formula	symmetry	method	shear modulus of elasticity [GPa]	tensile modulus [GPa]
chromium hafnium sulfide CrHfS₂	Cmcm, orthorhombic	r²SCAN	63	158
RbPbIO₆	P6₃22, hexagonal	r²SCAN+rVV10	21	56
scandium aluminum silicide ScAlSi	Cmcm, orthorhombic	r²SCAN	73	177
niobium iridium silicide NbIrSi	Pnma, orthorhombic	PBE	122	314
CdTeO₃	R3̄, rhombohedral	r²SCAN+rVV10	23	57
CF₂	Pnma, orthorhombic	r²SCAN+rVV10	17	42
CeOF₂	P2₁2₁2₁, orthorhombic	r²SCAN	46	125
iron ruthenium phosphide FeRuP	Pnma, orthorhombic	r²SCAN	105	271